Computed values

[AM05] TiV2C [Cmcm, #63]: mean density of states in a window of roughly ±0.2 eV centred on EF = 0.753 states/eV per atom
[rSCAN] MoPt3Al2 [P4/mmm, #123], on the lattice of MoRh3Al2: mean density of states in a window of roughly ±0.2 eV centred on EF = 0.590 states/eV per atom
[PBEsol] SrCuPdGa2 [I-4m2, #119]: mean density of states in a window of roughly ±0.2 eV centred on EF = 0.472 states/eV per atom, Drude ħω_p (rms average over x, y and z) = 5.410 eV, in-plane Drude plasma frequency = 5.512 eV, free-carrier plasma energy in the c direction = 5.199 eV, direction-averaged ρλ = 12.72 10⁻¹⁶ Ω m², ρ0λ within the basal plane = 11.47 10⁻¹⁶ Ω m²
[LDA] Hf3TiPd2 [P4mm, #99]: mean density of states in a window of roughly ±0.2 eV centred on EF = 0.702 states/eV per atom
[HSE06] PdIn2 [I4/mcm] (remark: doubtful): mean density of states in a window of roughly ±0.2 eV centred on EF = 0.325 states/eV per atom
[TASK] BaLa2Se3 [P-3m1, #164], +2.4% shear strain between [11-20] and [0001]: mean density of states in a window of roughly ±0.2 eV centred on EF = 0.406 states/eV per atom
[r2SCAN+rVV10] Co2CrTe4 [P-42m, #111] (remark: not the ground state): mean density of states in a window of roughly ±0.2 eV centred on EF = 0.771 states/eV per atom, spin polarization near the Fermi level = -1.78 %, highest spin magnetic moment among all atomic sites = 2.754 μB
[PBEsol] Nb2VCN2 [Cm, #8]: mean density of states in a window of roughly ±0.2 eV centred on EF = 0.508 states/eV per atom, VRH shear modulus G = 190.2 GPa, Young's modulus E in the Hill approximation = 476.3 GPa, Drude ħω_p (rms average over x, y and z) = 3.328 eV, direction-averaged ρλ = 14.08 10⁻¹⁶ Ω m², Poisson's ratio (Voigt–Reuss–Hill average) = 0.252
[PBEsol] BaMgGa3 [I-4m2, #119]: mean density of states in a window of roughly ±0.2 eV centred on EF = 0.356 states/eV per atom, VRH shear modulus G = 33.08 GPa, Young's modulus E in the Hill approximation = 80.58 GPa, C11 = 77.38 GPa, C12 = 33.84 GPa, C13 = 32.11 GPa
[rev-vdW-DF2] SrMg3Ag2 [P6/mmm]: mean density of states in a window of roughly ±0.2 eV centred on EF = 0.526 states/eV per atom
[r2SCAN] TiAgSn [P63/mmc, #194]: mean density of states in a window of roughly ±0.2 eV centred on EF = 0.757 states/eV per atom, Drude ħω_p (rms average over x, y and z) = 2.564 eV, in-plane Drude plasma frequency = 1.688 eV, free-carrier plasma energy in the c direction = 3.745 eV, direction-averaged ρλ = 24.91 10⁻¹⁶ Ω m², ρ0λ within the basal plane = 53.08 10⁻¹⁶ Ω m²
[LDA] Ti4ZrCu [P4/mmm, #123]: mean density of states in a window of roughly ±0.2 eV centred on EF = 1.050 states/eV per atom
[OFR2] TiRhPt [P63/mmc]: mean density of states in a window of roughly ±0.2 eV centred on EF = 0.715 states/eV per atom
[r2SCAN] HfPbSi2CGe3 [Cm, #8]: mean density of states in a window of roughly ±0.2 eV centred on EF = 0.115 states/eV per atom
[HSE06] Hf2VC2 [R-3m, #166]: mean density of states in a window of roughly ±0.2 eV centred on EF = 0.452 states/eV per atom, C11 = 348.9 GPa, C12 = 120.8 GPa, C13 = 68.65 GPa, C33 = 364.0 GPa, C44 = -197.7 GPa
[HSE06] Ba2CaAl [P4mm, #99]: mean density of states in a window of roughly ±0.2 eV centred on EF = 1.017 states/eV per atom, mean Fermi velocity ⟨vF⟩ = 2.761 10⁵ m/s, VRH shear modulus G = 8.58 GPa, Young's modulus E in the Hill approximation = 21.44 GPa, C11 = 27.37 GPa, C12 = 6.62 GPa